Calculated properties

Formula & Symmetry & Method & Electronic permittivity & Lowest optical vibration at Γ [cm⁻¹] & Highest vibration at Γ, with the longitudinal shift [cm⁻¹] \\
\hline
BaMgGeO$_{4}$ & I$\bar{4}$, #82 & r2SCAN & 2.91 & 117 & 830 \\
Ba$_{2}$AlF$_{7}$ & P4$_{2}$/m, #84 & r2SCAN & 2.09 & 61 & 675 \\